[DFT (PBEsol)] LaAuCu2 [R3m, #160]: elastic Debye temperature θD = 217.8 K
[SevenNet-l3i5+D3(BJ) (machine-learned potential)] Y2NBr3 [C2/m, #12]: elastic Debye temperature θD = 192.5 K
[HSE06 hybrid DFT] MgCdZn4S2Se4 [P1, #1]: elastic Debye temperature θD = 273.6 K
[MACE-MPA-0 (machine-learned potential)] CrPd6Ru2 [Immm, #71]: elastic Debye temperature θD = 345.6 K
[r2SCAN meta-GGA] CaCr2B6 [Immm, #71]: elastic Debye temperature θD = 998.2 K
[r2SCAN meta-GGA] Ta6W5Mo [Immm, #71]: elastic Debye temperature θD = 257.5 K
[r2SCAN meta-GGA] YRh2B2C [Fmmm, #69]: elastic Debye temperature θD = 400.5 K
[HSE06 hybrid DFT] ordered TaPtAl0.5In0.5 [P-4m2, #115]: elastic Debye temperature θD = 319.9 K
[DFT (PBEsol)] Mg3Y4Ru2 [P2/m, #10]: elastic Debye temperature θD = 246.9 K
[r2SCAN meta-GGA] AlGaS2Se [Cc]: elastic Debye temperature θD = 298.9 K
[DFT (PBEsol)] Zn2InAsN4 [Pmn21]: elastic Debye temperature θD = 496.0 K
[DFT (PBEsol)] CuAgB2Se4 [I-4, #82]: elastic Debye temperature θD = 314.3 K
[MACE-MPA-0 (machine-learned potential)] Ru2TaVO8 [Imm2, #44]: elastic Debye temperature θD = 499.8 K
[DFT (PBEsol)] Ca3Sc2HfAs6 [C2/m]: elastic Debye temperature θD = 298.7 K
[DFT (PBEsol)] Zr3FeN [Cmcm, #63]: elastic Debye temperature θD = 457.1 K
[DFT (PBEsol)] La4Pd2Sn5 [C2/m, #12]: elastic Debye temperature θD = 236.5 K